At the PBEsol on HSE06 geometries level, a Mo(Al) center in AlN (aluminium nitride) (charge state +1, S = 1, approximately C_3v symmetry) shows a net spin on all the Al atoms of 0.16 electrons, a net spin on all the Mo atoms of 1.44 electrons and a net spin on all the N atoms of 0.40 electrons.
According to DD-PBE0 on HSE06 geometries, the Hf(Al)–v(Al) center in alpha-aluminium oxide (space group R-3c, #167) (Q = +2, S = 2, ~C1) (remark: the ground state is unsure) has a net spin on all the Al atoms of -0.07 electrons, a net spin on all the Hf atoms of 0.00 electrons and a net spin on all the O atoms of 4.07 electrons.